NiRhCu (space group P21/m, #11); DFT (r2SCAN); computed band gap 0.00 eV
KYPo2 (space group R-3m, #166); hybrid DFT (HSE06); computed band gap 1.68 eV
KAgMoBr6 (space group C2/c, #15); hybrid DFT (HSE06); computed band gap 0.62 eV
MnCrTiO6 (space group P42nm, #102); hybrid DFT (HSE06); computed band gap 1.78 eV
Sc2TaRu5B2 (space group P4/mbm, #127); DFT (r2SCAN); computed band gap 0.00 eV
La2Th2S7 (space group Imm2, #44); hybrid DFT (HSE06); computed band gap 1.36 eV
Sn2Te3 (space group P-1, #2); hybrid DFT (HSE06); computed band gap 0.36 eV
C8H8O3 (space group P-1, #2); hybrid DFT (HSE06); computed band gap 3.63 eV